[r2SCAN] ScVN2 (P63/mmc, No. 194): Pugh's ductility index (B/G) = 1.38, speed of longitudinal sound waves = 10.0 km s⁻¹, shear-wave speed cs = 6.09 km s⁻¹, vm = 6.73 km s⁻¹, Debye temperature = 940 K, minimal lattice thermal conductivity (k_min) = 2.7 W m-1 K-1
[r2SCAN] YTi4Co5 (P4/mmm, No. 123) (remark: metallic, and in good metals electrons carry most of the heat): Pugh's ductility index (B/G) = 1.80, speed of longitudinal sound waves = 6.02 km s⁻¹, shear-wave speed cs = 3.40 km s⁻¹, vm = 3.78 km s⁻¹, Debye temperature = 463 K, minimal lattice thermal conductivity (k_min) = 1.2 W m-1 K-1
[r2SCAN] potassium stannate trihydrate (K2Sn(OH)6) (R-3, No. 148): Pugh's ductility index (B/G) = 2.29, speed of longitudinal sound waves = 4.39 km s⁻¹, shear-wave speed cs = 2.31 km s⁻¹, vm = 2.58 km s⁻¹, Debye temperature = 352 K, minimal lattice thermal conductivity (k_min) = 1.1 W m-1 K-1
[r2SCAN] bismuth tantalate (BiTaO4) (Cm, No. 8): Pugh's ductility index (B/G) = 2.51, speed of longitudinal sound waves = 4.32 km s⁻¹, shear-wave speed cs = 2.20 km s⁻¹, vm = 2.47 km s⁻¹, Debye temperature = 296 K, minimal lattice thermal conductivity (k_min) = 0.79 W m-1 K-1
[r2SCAN+rVV10] C2H4CdCl2N4 (P21/c, No. 14): Pugh's ductility index (B/G) = 2.15, speed of longitudinal sound waves = 4.08 km s⁻¹, shear-wave speed cs = 2.18 km s⁻¹, vm = 2.44 km s⁻¹, Debye temperature = 316 K, minimal lattice thermal conductivity (k_min) = 0.89 W m-1 K-1
[r2SCAN] Hf6In2N (Fm-3m, No. 225) (remark: metallic, and in good metals electrons carry most of the heat): Pugh's ductility index (B/G) = 2.95, speed of longitudinal sound waves = 3.96 km s⁻¹, shear-wave speed cs = 1.92 km s⁻¹, vm = 2.15 km s⁻¹, Debye temperature = 238 K, minimal lattice thermal conductivity (k_min) = 0.60 W m-1 K-1
[r2SCAN] MgSn (R-3m, No. 166) (remark: metallic, and in good metals electrons carry most of the heat): Pugh's ductility index (B/G) = 2.11, speed of longitudinal sound waves = 4.04 km s⁻¹, shear-wave speed cs = 2.18 km s⁻¹, vm = 2.43 km s⁻¹, Debye temperature = 251 K, minimal lattice thermal conductivity (k_min) = 0.56 W m-1 K-1
[r2SCAN] BaAg8Zn4 (I4/mmm, No. 139) (remark: metallic, and in good metals electrons carry most of the heat): Pugh's ductility index (B/G) = 4.35, speed of longitudinal sound waves = 3.41 km s⁻¹, shear-wave speed cs = 1.43 km s⁻¹, vm = 1.62 km s⁻¹, Debye temperature = 182 K, minimal lattice thermal conductivity (k_min) = 0.50 W m-1 K-1
[r2SCAN] Sr3Ga8 (Immm) (remark: metallic, and in good metals electrons carry most of the heat): Pugh's ductility index (B/G) = 1.40, speed of longitudinal sound waves = 4.34 km s⁻¹, shear-wave speed cs = 2.63 km s⁻¹, vm = 2.91 km s⁻¹, Debye temperature = 303 K, minimal lattice thermal conductivity (k_min) = 0.65 W m-1 K-1
[r2SCAN] Ta2MnFe3 (R-3m, No. 166) (remark: metallic, and in good metals electrons carry most of the heat): Pugh's ductility index (B/G) = 1.64, speed of longitudinal sound waves = 5.35 km s⁻¹, shear-wave speed cs = 3.11 km s⁻¹, vm = 3.45 km s⁻¹, Debye temperature = 432 K, minimal lattice thermal conductivity (k_min) = 1.1 W m-1 K-1
[r2SCAN+rVV10] Nb2Te9 (P-1, No. 2): Pugh's ductility index (B/G) = 1.90, speed of longitudinal sound waves = 2.29 km s⁻¹, shear-wave speed cs = 1.27 km s⁻¹, vm = 1.42 km s⁻¹, Debye temperature = 132 K, minimal lattice thermal conductivity (k_min) = 0.26 W m-1 K-1
[r2SCAN] PbSc2S4 (Pnma): Pugh's ductility index (B/G) = 1.99, speed of longitudinal sound waves = 5.16 km s⁻¹, shear-wave speed cs = 2.83 km s⁻¹, vm = 3.15 km s⁻¹, Debye temperature = 336 K, minimal lattice thermal conductivity (k_min) = 0.77 W m-1 K-1
[r2SCAN] GdMgPt (P-62m) (remark: metallic, and in good metals electrons carry most of the heat): Pugh's ductility index (B/G) = 3.19, speed of longitudinal sound waves = 3.60 km s⁻¹, shear-wave speed cs = 1.69 km s⁻¹, vm = 1.91 km s⁻¹, Debye temperature = 204 K, minimal lattice thermal conductivity (k_min) = 0.50 W m-1 K-1
[r2SCAN] TiVIn2 (P4/mmm, No. 123) (remark: metallic, and in good metals electrons carry most of the heat): Pugh's ductility index (B/G) = 1.80, speed of longitudinal sound waves = 4.70 km s⁻¹, shear-wave speed cs = 2.66 km s⁻¹, vm = 2.96 km s⁻¹, Debye temperature = 331 K, minimal lattice thermal conductivity (k_min) = 0.79 W m-1 K-1
[r2SCAN] Sr16Ru15O48 (P-1) (remark: metallic, and in good metals electrons carry most of the heat): Pugh's ductility index (B/G) = 2.17, speed of longitudinal sound waves = 6.58 km s⁻¹, shear-wave speed cs = 3.51 km s⁻¹, vm = 3.93 km s⁻¹, Debye temperature = 507 K, minimal lattice thermal conductivity (k_min) = 1.4 W m-1 K-1
[r2SCAN+rVV10] Y4SnS2 (Cmcm, No. 63) (remark: metallic, and in good metals electrons carry most of the heat): Pugh's ductility index (B/G) = 1.97, speed of longitudinal sound waves = 5.11 km s⁻¹, shear-wave speed cs = 2.81 km s⁻¹, vm = 3.14 km s⁻¹, Debye temperature = 320 K, minimal lattice thermal conductivity (k_min) = 0.70 W m-1 K-1
[r2SCAN] rubidium hexafluoroantimonate (RbSbF6) (R-3, No. 148): Pugh's ductility index (B/G) = 1.73, speed of longitudinal sound waves = 2.74 km s⁻¹, shear-wave speed cs = 1.56 km s⁻¹, vm = 1.74 km s⁻¹, Debye temperature = 205 K, minimal lattice thermal conductivity (k_min) = 0.51 W m-1 K-1
[r2SCAN] La2SiO4(CN2) (P21/c, No. 14): Pugh's ductility index (B/G) = 2.17, speed of longitudinal sound waves = 5.50 km s⁻¹, shear-wave speed cs = 2.94 km s⁻¹, vm = 3.28 km s⁻¹, Debye temperature = 411 K, minimal lattice thermal conductivity (k_min) = 1.1 W m-1 K-1
[r2SCAN] Ti2AuGa2 (P4/mbm, No. 127) (remark: metallic, and in good metals electrons carry most of the heat): Pugh's ductility index (B/G) = 1.58, speed of longitudinal sound waves = 5.32 km s⁻¹, shear-wave speed cs = 3.12 km s⁻¹, vm = 3.46 km s⁻¹, Debye temperature = 406 K, minimal lattice thermal conductivity (k_min) = 1.0 W m-1 K-1
[r2SCAN] EuB2S4 (P21/c, No. 14): Pugh's ductility index (B/G) = 1.82, speed of longitudinal sound waves = 4.83 km s⁻¹, shear-wave speed cs = 2.72 km s⁻¹, vm = 3.03 km s⁻¹, Debye temperature = 341 K, minimal lattice thermal conductivity (k_min) = 0.82 W m-1 K-1
[r2SCAN] ScMg2Zn6 (P6/mmm, No. 191) (remark: metallic, and in good metals electrons carry most of the heat): Pugh's ductility index (B/G) = 1.94, speed of longitudinal sound waves = 4.75 km s⁻¹, shear-wave speed cs = 2.62 km s⁻¹, vm = 2.92 km s⁻¹, Debye temperature = 341 K, minimal lattice thermal conductivity (k_min) = 0.85 W m-1 K-1
[r2SCAN] MgPd2In3 (Cmcm) (remark: metallic, and in good metals electrons carry most of the heat): Pugh's ductility index (B/G) = 1.82, speed of longitudinal sound waves = 4.02 km s⁻¹, shear-wave speed cs = 2.26 km s⁻¹, vm = 2.52 km s⁻¹, Debye temperature = 273 K, minimal lattice thermal conductivity (k_min) = 0.63 W m-1 K-1
[r2SCAN+rVV10] As2Te3O11 (P-1, No. 2): Pugh's ductility index (B/G) = 1.82, speed of longitudinal sound waves = 3.59 km s⁻¹, shear-wave speed cs = 2.02 km s⁻¹, vm = 2.25 km s⁻¹, Debye temperature = 275 K, minimal lattice thermal conductivity (k_min) = 0.72 W m-1 K-1
[r2SCAN] Eu2Rh5B4 (Fmmm, No. 69) (remark: metallic, and in good metals electrons carry most of the heat): Pugh's ductility index (B/G) = 1.89, speed of longitudinal sound waves = 5.67 km s⁻¹, shear-wave speed cs = 3.16 km s⁻¹, vm = 3.51 km s⁻¹, Debye temperature = 435 K, minimal lattice thermal conductivity (k_min) = 1.2 W m-1 K-1
[r2SCAN] LaPd4Ga6 (P-6m2, No. 187) (remark: metallic, and in good metals electrons carry most of the heat): Pugh's ductility index (B/G) = 3.40, speed of longitudinal sound waves = 4.38 km s⁻¹, shear-wave speed cs = 2.02 km s⁻¹, vm = 2.27 km s⁻¹, Debye temperature = 262 K, minimal lattice thermal conductivity (k_min) = 0.70 W m-1 K-1
[r2SCAN] YPtAuGa2 (P4/nmm) (remark: metallic, and in good metals electrons carry most of the heat): Pugh's ductility index (B/G) = 4.36, speed of longitudinal sound waves = 3.88 km s⁻¹, shear-wave speed cs = 1.63 km s⁻¹, vm = 1.84 km s⁻¹, Debye temperature = 205 K, minimal lattice thermal conductivity (k_min) = 0.56 W m-1 K-1
[r2SCAN+rVV10] HgCdAsBr (Pmma, No. 51): Pugh's ductility index (B/G) = 2.89, speed of longitudinal sound waves = 2.48 km s⁻¹, shear-wave speed cs = 1.21 km s⁻¹, vm = 1.36 km s⁻¹, Debye temperature = 129 K, minimal lattice thermal conductivity (k_min) = 0.28 W m-1 K-1
[r2SCAN] stannite-type Cu2FeGeSe4: Pugh's ductility index (B/G) = 2.45, speed of longitudinal sound waves = 4.38 km s⁻¹, shear-wave speed cs = 2.25 km s⁻¹, vm = 2.52 km s⁻¹, Debye temperature = 269 K, minimal lattice thermal conductivity (k_min) = 0.64 W m-1 K-1
[r2SCAN+rVV10] Sr2CaGeN (P4/mmm, No. 123) (remark: metallic, and in good metals electrons carry most of the heat): Pugh's ductility index (B/G) = 1.43, speed of longitudinal sound waves = 5.04 km s⁻¹, shear-wave speed cs = 3.03 km s⁻¹, vm = 3.35 km s⁻¹, Debye temperature = 340 K, minimal lattice thermal conductivity (k_min) = 0.72 W m-1 K-1
[r2SCAN] ScRu4B4 (I41/acd, No. 142) (remark: metallic, and in good metals electrons carry most of the heat): Pugh's ductility index (B/G) = 2.63, speed of longitudinal sound waves = 7.00 km s⁻¹, shear-wave speed cs = 3.52 km s⁻¹, vm = 3.95 km s⁻¹, Debye temperature = 526 K, minimal lattice thermal conductivity (k_min) = 1.6 W m-1 K-1
[r2SCAN] Sc3TlC (Pm-3m) (remark: metallic, and in good metals electrons carry most of the heat): Pugh's ductility index (B/G) = 1.17, speed of longitudinal sound waves = 6.00 km s⁻¹, shear-wave speed cs = 3.80 km s⁻¹, vm = 4.18 km s⁻¹, Debye temperature = 469 K, minimal lattice thermal conductivity (k_min) = 1.1 W m-1 K-1
[r2SCAN] V5As3 (I4/mcm, No. 140) (remark: metallic, and in good metals electrons carry most of the heat): Pugh's ductility index (B/G) = 1.28, speed of longitudinal sound waves = 5.75 km s⁻¹, shear-wave speed cs = 3.56 km s⁻¹, vm = 3.93 km s⁻¹, Debye temperature = 487 K, minimal lattice thermal conductivity (k_min) = 1.2 W m-1 K-1